With BEEF-vdW on rev-vdW-DF2 geometries, we obtain for an ordered monolayer of the phosphonic acid C4H11O3P (R-PO(OH)2 → RPO3H* + ½ H2, R = butyl) on bare Cu(100) (4.51 molecules per nm², 2 per cell) (remark: not checked against measurements) a reaction energy per molecule (from the uncoated surface and the gas, negative if favourable) of -1.47 eV and a work function of the uncoated surface of 4.73 eV. Calculations on EtI adsorbed on α-cristobalite SiO2(101) with 2.4 OSiMe3 and 2.4 OH per nm² (coverage 0.61 per nm², intact) with r2SCAN+rVV10 (remark: not checked against measurements; one of several forms of this termination) yield an adsorption energy (negative if bound) of -0.44 eV.